Calculated properties

struvite-type TlMgAsO₄·6H₂O / r2SCAN+rVV10 / formation energy per atom -1.30 eV/atom
Pt₇InSb₂ (I4/mmm, No. 139) / r2SCAN+rVV10 / formation energy per atom -0.37 eV/atom
K₂MnS₂ (Ibam, No. 72) / r2SCAN+rVV10 / formation energy per atom -1.35 eV/atom
Mg₃SeS₂ (P3̄m1, No. 164) / r2SCAN+rVV10 / formation energy per atom -1.61 eV/atom
CuAl2-type diiron boride / DFT (r2SCAN) / formation energy per atom -0.25 eV/atom [observed: formation enthalpy -71.2 kJ/mol (tetragonal)]
Y₂Cu₂Hg (Cmmm, No. 65) / DFT (r2SCAN) / formation energy per atom -0.39 eV/atom
ScNi4Sn (F-43m) / DFT (r2SCAN) / formation energy per atom -0.38 eV/atom
Sr₂PdPt₂ (Immm, No. 71) / DFT (r2SCAN) / formation energy per atom -0.85 eV/atom
diindium pentatelluride (C2/m, No. 12) / r2SCAN+rVV10 / formation energy per atom -0.30 eV/atom [observed: In2Te5 (phase not stated): formation enthalpy -191.7 kJ/mol, or -0.2838 eV/atom]
Ge₃Te₄ (Fd3̄m, No. 227) / DFT (r2SCAN) / formation energy per atom 0.06 eV/atom
ordered In₀.₅Al₀.₅O (R3̄m, No. 166) / hybrid DFT (HSE06) / formation energy per atom -2.22 eV/atom
Pd3Pt2 (I4/mmm) / DFT-PBEsol / formation energy per atom -0.03 eV/atom
KYBeF₆ (P2₁/m, No. 11) / DFT (r2SCAN) / formation energy per atom -3.89 eV/atom
BiGe₂Te₄ (Cmcm, No. 63) / r2SCAN+rVV10 / formation energy per atom -0.03 eV/atom
MgCd₂ZnSe₄ (I4̄, No. 82) / r2SCAN+rVV10 / formation energy per atom -0.93 eV/atom
BaPd₂S₃ (P2₁/m, No. 11) / r2SCAN+rVV10 / formation energy per atom -1.04 eV/atom